| crystal | space group | case | method | remark | result |
|---|---|---|---|---|---|
| MoSi2 | I4/mmm | free-standing 0.91 nm thick (110) film, 4 atomic layers | RPBE on rescaled r2SCAN geometries | - | electronic density of states at the Fermi energy, N(EF) 0.355 states/(eV atom) |
| the gas-phase reaction GeCl3(NiPr2) → GeCl3 + NiPr2 | - | - | r2SCAN-D4//PBE0-D3(BJ) | not checked against measurements | bond dissociation enthalpy at 298 K 259.5 kJ mol⁻¹ |
| Si | Fd-3m | cleavage through a sheet of Te on Si sites in the (111) plane, tellurium sheet concentration 1.95/nm², equivalent to 1 in every 4 primitive planar cells, neutral supercell, split at an interlayer distance of 2.36 Å | DFT-r2SCAN | - | rigid separation energy in the large-separation limit 2.362 J/m2 |
| Fe(CO)4⁻ formation by electron attachment to gas-phase FeF(CO)4 with loss of a neutral fluorine atom | - | - | r2SCAN-D4//ωB97X-D3(BJ) | not checked against measurements | thermodynamic threshold (T = 0 K) 1.18 eV |
| neutral Sn atom interacting with a neutral La atom in vacuum | - | lowest electronic state found, classical scattering, repulsive part of the potential, Sn projectile on a stationary La target, lab-frame energy | scalar-relativistic r2SCAN | not checked against measurements | Sn(E = 185 eV) 558 eV Å²; Sn(E = 556 eV) 1040 eV Å²; Sn(E = 1855 eV) 1940 eV Å²; Sn(E = 5564 eV) 3120 eV Å² |
| PtF4* -> PtF3* + F* on PtSi(011) with Si termination, in the b < a < c setting | - | - | rev-vdW-DF2 | this method puts whole depositions too far uphill | reaction energy at infinite separation of the adsorbed species -1.56 eV |
| InGaZnO4 in the amorphous state | - | O atom (bonded to 2 In and 1 Ga; 3.68 Å from the defect) at interstitial H (charge +1; as a hydroxyl; nearest metals Zn at 2.4 Å, In at 2.7 Å, In at 2.9 Å, Zn at 2.9 Å and In at 2.9 Å) | LAK on r2SCAN geometries | such values missed their lab check; a learned potential made the glass; includes a lasting rearrangement of the glass | ¹⁷O C_Q 4.55 MHz |
| Ta2C | P-3m1 | H trapped at a vacancy of C, H coordinated by 6 Ta | DFT-r2SCAN | not checked against measurements | vacancy trapping energy of interstitial hydrogen neglecting zero-point energy (positive when trapping is favorable) 0.44 eV; interstitial H–vacancy binding energy including zero-point energy (positive = attractive) 0.58 eV |